GeF2(OEt)2, 200 °C was studied in our DFT code (PBE-D3), where its reaction energy (oxide surface) equals -0.10 eV, its log10 of the selectivity ratio in favor of oxide equals -0.56, its log10 of the dose required to coat the hole (Pa·s) equals 4.31 and its log₁₀ θ (slower surface) equals -0.24.

Within B3LYP-D3(BJ), BEtCl2, 150 °C is found to have a reaction energy (oxide surface) of -0.64 eV.

Within PySCF (B3LYP, small basis), BCl3 at a process temperature of 150 °C is found to have a reaction energy (oxide surface) of -0.56 eV, a log10 of the selectivity ratio in favor of oxide of -3.25, a log10 of the dose required to coat the hole (Pa·s) of 3.40 and a log₁₀ θ (slower surface) of -2.76.

Within our DFT code (PBE-D3), SnMe2(OCH2CF3)2, 250 °C is found to have a reaction energy (oxide surface) of -0.18 eV, a log10 of the selectivity ratio in favor of oxide of 0.03, a log10 of the dose required to coat the hole (Pa·s) of 1.91 and a log₁₀ θ (slower surface) of 0.00.